Computed values

zinc-blende GaP [F-43m], Cd on Ga's site next to a vacancy of P, charge +1, spin 1/2, about Cs symmetry, nucleus: Ga with 3 P at 2.31 to 2.32 Å, 4.3 Å from the atom with the most spin / DFT-HSE06 (remark: this charge is never the stable one; the isotropic part lacks core polarization) / ⁶⁹Ga isotropic hyperfine coupling 31.6 MHz / Ga-69 dipolar hyperfine constant A_dip (A∥ = A_iso + 2A_dip) 24.2 MHz
Ni2Si [Pnma, orthorhombic], ruthenium-on-silicon substitution (Ru(Si)) / optB86b-vdW on r2SCAN geometries (remark: not checked against measurements) / dissolution energy of Ru with elemental bulk Ru and Si as reference states 2.99 eV